PBEsol run on Rb4Hg2O (C2/m), (110) surface, 12.4 Å film finished: DOS within ~0.2 eV of EF = 0.439 states/eV per atom
r2SCAN run on In₂GeSiO₇ (Cm), In-site Cd (CdIn), sublattice concentration 1/6 finished: substitution energy E_sub = 3.37 eV
r2SCAN run on TaVMoC₂ (R3m), (11-20) facet, film thickness 7.6 Å finished: γ_surf = 3.20 J m-2
rVV10 run on ZrNbSe₄ (P2/m), 2D sheet, 2-layer-thick film finished: DOS within ~0.2 eV of EF = 0.487 states/eV per atom
r2SCAN run on monoclinic gadolinium orthoniobate, (110) facet, film thickness 14.4 Å finished: magnetic moment = 1.17 μ_B/atom
PET-OMat-S (machine-learned potential) run on Sc3AlAs4S16 (I-4) finished: mean atomic volume = 27.4 Å^3/atom
rev-vdW-DF2 run on beta1-trinickel silicide finished: DOS within ~0.4 eV of EF = 0.617 states/eV per atom
r2SCAN run on Ba₃VO₅ (I4/mcm), Ba-site Sr (Sr_Ba) (10-fold site), sublattice concentration 1/12 (remark: doubtful) finished: substitution energy E_sub = 0.41 eV